crystal; symmetry; system; theory; remark; result
α-cristobalite SiO₂(101) slab bearing 4.9 NH₂ per square nanometer of surface; -; band of the antisymmetric C-H stretch of CH3 bonded to Si (6 modes per cell) at the reacting site after the step N-H* + SiMe3(NMe2) → N-SiMe3* + HNMe2, lateral cell size 1.6 nm²; DFT-PBEsol; "one of several forms of this termination; the product may have lower forms"; mean length of the stretching bonds 1.104 Å
single gas-phase pair of neutral O and V atoms; -; energies in the center-of-mass system, classical scattering by the repulsive branch of the lowest state identified; scalar-relativistic Hartree-Fock; not checked against measurements; "momentum-transfer cross section (at 100 eV) 1.99 Å²; momentum-transfer cross section (at 300 eV) 1.19 Å²; momentum-transfer cross section (at 1000 eV) 0.578 Å²; momentum-transfer cross section (at 3000 eV) 0.238 Å²"
surface-bound Al(CH₃) on the (101̄5) facet of ruthenium; -; simulation cell of 1.35 nm² in the surface plane; r2SCAN+rVV10//rev-vdW-DF2; "not checked against measurements; a forced packing, past saturation"; mean formation energy per adsorbate (12.6 per nm², against Al(s), CH4(g) and H2(g)) -0.82 eV
cubic elemental silicon (Si); Fd3̄m; interstitial Cu at the perfect 60° dislocation, Burgers vector 1/2⟨110⟩, line along ⟨110⟩, glide plane (111), core structure: glide set, with a 5/7 ring and its core atoms paired along the line, one defect per 15.4 Å of line; DFT-r2SCAN; this method missed its lab check; "binding energy to the dislocation (positive if they attract, Fermi level 0.21 eV above the valence band) 0.50 eV; binding energy to the dislocation (positive if they attract, Fermi level 0.34 eV above the valence band) 0.50 eV"
hydroxylated monoclinic HfO2(-111), with 2.3 terminal OH and 2.3 bridging OH per nm²; -; "C atom (bonded to 3 H and Al, and to Hf of the surface; one of 2 alike) of intact adsorbed AlMe3, coverage 0.76 per nm²"; HSE06 ΔSCF on r2SCAN+rVV10 geometries; not checked against measurements; core-level C 1s binding-energy shift (relative to C bonded to 3 H and Al in gaseous AlMe3) -1.30 eV
monoclinic arsenic(III) selenide; P2₁/c; Kᵢ; r2SCAN+rVV10; this charge state isn't settled; "distance from the K atom to its nearest neighbour, Se (charge +1) 2.95 Å; distance from the K atom to its nearest neighbour, Se (charge -1) 2.84 Å"
hydroxylated bixbyite Y2O3(111), with 3.1 bridging OH per nm²; -; reaction O-H* + HfCl4 → O-HfCl3* + HCl (first ligand exchange), 1.94 nm² cell; transition-state theory on RPBE//r2SCAN+rVV10; "r2SCAN+rVV10 missed its lab check on barriers; a barrierless path may exist; a lower path may exist; the products lie above the transition state; the saddle may be that of another motion"; "log10 of the rate constant of crossing the barrier in s⁻¹ (from the adsorbed state, 100 °C) -3.0; log10 of the rate constant of crossing the barrier in s⁻¹ (from the adsorbed state, 200 °C) 0.6; log10 of the rate constant of crossing the barrier in s⁻¹ (from the adsorbed state, 300 °C) 2.9; log10 of the rate constant of crossing the barrier in s⁻¹ (from the adsorbed state, 400 °C) 4.5"
gas-phase ion-pair formation e⁻ + ZnHEt → ZnEt⁺ + H⁻ + e⁻; -; -; B2GP-PLYP-D3(BJ)//ωB97X-D3(BJ); not checked against measurements; thermochemical threshold energy at 0 K 9.63 eV